First-principles data

CaAgBi (space group #187) by LDA => density of electronic states g(E) within roughly 0.2 eV on either side of the Fermi level 0.236 states/eV per atom
GdLi2Au3 (space group P4/mmm) by PBEsol+U => density of electronic states g(E) within roughly 0.2 eV on either side of the Fermi level 0.451 states/eV per atom, spin polarization near E<sub>F</sub> 15.09 %, largest on-site spin moment 7.188 Bohr magnetons
Ir<sub>8</sub>Ge (space group #139), +3% (110) biaxial strain by LDA => density of electronic states g(E) within roughly 0.2 eV on either side of the Fermi level 1.132 states/eV per atom
Y<sub>3</sub>Ni<sub>2</sub>Hg<sub>3</sub> (space group #189) by LDA => density of electronic states g(E) within roughly 0.2 eV on either side of the Fermi level 0.632 states/eV per atom
CsRuO3 (space group R-3m) by GGA-PBEsol => density of electronic states g(E) within roughly 0.2 eV on either side of the Fermi level 0.458 states/eV per atom
Li<sub>3</sub>Ga (space group #225) by LDA (VWN) => density of electronic states g(E) within roughly 0.2 eV on either side of the Fermi level 0.399 states/eV per atom, average Fermi velocity 8.022 10⁵ m/s
CoSn<sub>2</sub>Si<sub>2</sub> (space group #12) by TM => density of electronic states g(E) within roughly 0.2 eV on either side of the Fermi level 0.467 states/eV per atom
Ti<sub>6</sub>InSn (space group #25) by r²SCAN => density of electronic states g(E) within roughly 0.2 eV on either side of the Fermi level 0.949 states/eV per atom
Ca<sub>2</sub>FePbO<sub>6</sub> (space group #87) by HSE (remark: not the ground state) => density of electronic states g(E) within roughly 0.2 eV on either side of the Fermi level 0.065 states/eV per atom, spin polarization near E<sub>F</sub> 84.39 %, largest on-site spin moment 3.444 Bohr magnetons
Sc<sub>4</sub>LiAg<sub>3</sub> (space group #123) by GGA-PBEsol => density of electronic states g(E) within roughly 0.2 eV on either side of the Fermi level 0.952 states/eV per atom
In4GaPSb4 (space group R3m) by HSE => density of electronic states g(E) within roughly 0.2 eV on either side of the Fermi level 0.045 states/eV per atom
FeZn2Al6 (space group P-62m), +0.5% biaxial strain in the (0001) plane by GGA-PBEsol => density of electronic states g(E) within roughly 0.2 eV on either side of the Fermi level 0.422 states/eV per atom, elastic strain energy 0.415 meV per atom, average in-plane normal stress (+ tensile, − compressive) 1.044 GPa